Calculated properties

| crystal | space group | system | method | remark | result |
|---|---|---|---|---|---|
| Pt2CoNi | Cmmm | -1% (010) biaxial strain | vdW-DF-cx | - | density of electronic states g(E) within roughly 0.2 eV on either side of the Fermi level 1.282 states/eV per atom; average vF 2.997 10⁵ m/s; spin polarisation near the Fermi level -57.58 %; largest atomic spin magnetic moment 1.762 Bohr magnetons |
| B2 ZnAu | Pm-3m | under +3% shear between [001] and [110] | DFT (PBE) | - | density of electronic states g(E) within roughly 0.2 eV on either side of the Fermi level 0.242 states/eV per atom; average vF 15.06 10⁵ m/s; strain energy per atom 2.189 meV per atom; τ_shear 1.484 GPa |
| AgAu3Pd2 | C2/m | - | WC | - | density of electronic states g(E) within roughly 0.2 eV on either side of the Fermi level 0.352 states/eV per atom |
| NbHfO4 | P-4m2 | fixed HfTiO4 cell | MS2 | - | density of electronic states g(E) within roughly 0.2 eV on either side of the Fermi level 0.694 states/eV per atom |
| ordered Sn0.125Ge0.875 | Cm | +2% (001) biaxial strain, out-of-plane dimension fixed | DFT (PBE) | - | density of electronic states g(E) within roughly 0.2 eV on either side of the Fermi level 0.064 states/eV per atom; strain energy per atom 7.863 meV per atom; avg. in-plane stress (+ = tension) 2.327 GPa |
| Mo2WTaN4 | Pmm2 | - | r2SCAN+rVV10 | - | density of electronic states g(E) within roughly 0.2 eV on either side of the Fermi level 0.451 states/eV per atom |
| KLaHfBiO6 | F-43m | - | PBE+U | - | density of electronic states g(E) within roughly 0.2 eV on either side of the Fermi level 0.223 states/eV per atom |
| LaAu3SiAl | P2/m | -3% strain applied along the [100] axis | r2SCAN+D4 | - | density of electronic states g(E) within roughly 0.2 eV on either side of the Fermi level 0.354 states/eV per atom |
| MoSnS2Se2 | P3m1 | +0.8% (0001) biaxial strain | PBE+D3(BJ) | - | density of electronic states g(E) within roughly 0.2 eV on either side of the Fermi level 0.228 states/eV per atom; strain energy per atom 1.272 meV per atom; avg. in-plane stress (+ = tension) 1.251 GPa |
| Pb2BiSbO6 | P4/mmm | under 4 GPa | optB88-vdW | - | density of electronic states g(E) within roughly 0.2 eV on either side of the Fermi level 0.108 states/eV per atom |
| AgRu2Ta | Fm-3m | under 10 GPa | DFT (PBEsol) | - | density of electronic states g(E) within roughly 0.2 eV on either side of the Fermi level 1.245 states/eV per atom; average vF 3.233 10⁵ m/s |
| InS | F-43m | at 1.5 GPa | DFT-LDA | - | density of electronic states g(E) within roughly 0.2 eV on either side of the Fermi level 0.632 states/eV per atom; average vF 4.421 10⁵ m/s; ΔH relative to C2/m 396.9 meV per atom |
| CoHgO2 | R3m | - | TPSS | not the ground state | density of electronic states g(E) within roughly 0.2 eV on either side of the Fermi level 0.336 states/eV per atom; average vF 2.179 10⁵ m/s; spin polarisation near the Fermi level 69.70 %; largest atomic spin magnetic moment 0.957 Bohr magnetons |
| NbMoSe2Te2 | - | sheet, +1.5% biaxial strain in its plane | DFT (PBEsol) | - | density of electronic states g(E) within roughly 0.2 eV on either side of the Fermi level 0.481 states/eV per atom; strain energy per atom 3.577 meV per atom; average in-plane stress σ2D (+ tensile, − compressive) 1.257 N/m |
| Co2SrGe2 | I4/mmm | - | DFT (PBEsol) | - | density of electronic states g(E) within roughly 0.2 eV on either side of the Fermi level 0.465 states/eV per atom; isotropically averaged Drude plasma energy 3.497 eV; free-carrier plasma energy in the ab plane 3.114 eV; ħω_p,c 4.158 eV; mean ρ0 × λ over crystal directions 19.07 10⁻¹⁶ Ω m²; basal-plane ρλ 20.90 10⁻¹⁶ Ω m² |
| body-centered cubic Ru | - | - | DFT (PBEsol) | - | density of electronic states g(E) within roughly 0.2 eV on either side of the Fermi level 1.893 states/eV per atom; average vF 3.792 10⁵ m/s |
| Mg4N | Pm-3m | - | r2SCAN meta-GGA | - | density of electronic states g(E) within roughly 0.2 eV on either side of the Fermi level 0.347 states/eV per atom |
| MoNbN2 | P63/mmc | +3% (0001) biaxial strain, out-of-plane dimension fixed | DFT (PBE) | - | density of electronic states g(E) within roughly 0.2 eV on either side of the Fermi level 0.379 states/eV per atom; strain energy per atom 41.69 meV per atom; avg. in-plane stress (+ = tension) 19.79 GPa |
| CoMnAs | P4/nmm | - | DFT-LDA | doubtful | density of electronic states g(E) within roughly 0.2 eV on either side of the Fermi level 0.493 states/eV per atom; spin polarisation near the Fermi level -28.15 % |
| InBP2 | R3m | on the lattice of GaBP2 | DFT (PBE) | - | density of electronic states g(E) within roughly 0.2 eV on either side of the Fermi level 0.102 states/eV per atom |
| TeMoSe6 | P4/mmm | - | DFT-LDA | - | density of electronic states g(E) within roughly 0.2 eV on either side of the Fermi level 0.721 states/eV per atom |
| DyBaSrSbO6 | F-43m | - | DFT (PBE) | - | density of electronic states g(E) within roughly 0.2 eV on either side of the Fermi level 0.665 states/eV per atom; spin polarisation near the Fermi level -100 %; largest atomic spin magnetic moment 4.813 Bohr magnetons |
| Ti4C3 | R-3m | +3% biaxial strain in the (10-10) plane, other dimensions held | DFT (PBEsol) | - | density of electronic states g(E) within roughly 0.2 eV on either side of the Fermi level 0.800 states/eV per atom; avg. in-plane stress (+ = tension) 10.21 GPa |
| PbCuZr | P63/mmc | +2.4% (0001) biaxial strain | rev-vdW-DF2 | - | density of electronic states g(E) within roughly 0.2 eV on either side of the Fermi level 0.433 states/eV per atom |